RuCuZnGa (Pmmm) / r²SCAN / 400–700 nm absorption cross section per volume of a sphere in water in the small-particle limit 18 μm²/μm³ / 700–1350 nm absorption cross section per volume of a sphere in water in the small-particle limit 7.3 μm²/μm³
ZrPdAgIn (#216) / r²SCAN / 400–700 nm absorption cross section per volume of a sphere in water in the small-particle limit 14 μm²/μm³ / 700–1350 nm absorption cross section per volume of a sphere in water in the small-particle limit 5.8 μm²/μm³
ScNiPdAu (#119) / r²SCAN / 400–700 nm absorption cross section per volume of a sphere in water in the small-particle limit 15 μm²/μm³ / 700–1350 nm absorption cross section per volume of a sphere in water in the small-particle limit 3.9 μm²/μm³
Ca2GaAl2 (C2/m) / r²SCAN / 400–700 nm absorption cross section per volume of a sphere in water in the small-particle limit 15 μm²/μm³ / 700–1350 nm absorption cross section per volume of a sphere in water in the small-particle limit 4.9 μm²/μm³